Compound; Space group; Case; Theory; Result
Ga7P2As2Sb3; R3m; -; PBEsol+D3; volume per atom 24.4 Å3/atom
CsSnH; Ama2; +1.5% shear strain between [010] and [100]; DFT (PBEsol); "E_strain 0.051 meV per atom; τ 0.034 GPa"
Ti6O; P-31m; uniaxial strain ε = -1% along [11-20]; DFT (r2SCAN); "density of states within about 0.2 eV of the Fermi energy 0.691 states/eV per atom; E_strain 0.796 meV per atom; tension-positive uniaxial stress -1.592 GPa"
VPtS3Te; P3m1; -; HISS; max. atomic spin moment ms 1.744 Bohr magnetons